Computed values

| Formula | Space group | Case | Functional | Lowest zone-centre optic mode frequency (negative when imaginary) [1/cm] |
|---|---|---|---|---|
| Cd2TeS | P4/mmm | - | PBEsol | -56.48 |
| 1T-titanium(IV) selenide | - | +1.6% biaxial strain in the (0001) plane, other dimensions held | LDA | 139.9 |
| Nb3CP2 | P-3m1 | - | MACE-MPA-0 (machine-learned potential) | 47.73 |
| D022 tantalum trialuminide | - | - | PBE | 154.9 |
| hafnon (hafnium(IV) silicate) | - | +2.25% shear strain between [100] and [001] | PET-OMat-S (machine-learned potential) | 143.6 |
| alpha-germanium(II) telluride | R3m | -1.6% biaxial strain in the (0001) plane | PBE | 105.4 |
| VHfSi2 | Pmmm | - | PBE | -78.05 |
| HgCdTe2 | P63mc | - | MACE-MPA-0 (machine-learned potential) | 18.77 |